* amorphous InGaZnO4 generated with a cooling rate of 270 K/ps, O atom (neighbours Ga at 1.80 Å (which has 4 O), Ga at 1.86 Å (4 O), In at 2.38 Å (6 O)), non-defective cell, melt-quench realization 1, spectrum broadened by 1 eV, photon energies calibrated using the experimental ZnO peak: LAK with a full core hole on r2SCAN geometries (remark: not checked against measurements; a learned potential made the glass) O K-edge XAS peak cross-section (1st of 3 peaks) 1.51 Mb, O K-edge absorption cross section at the 2nd of 3 peaks 0.62 Mb, σ_abs at the 3rd of 3 O K-edge peaks 0.40 Mb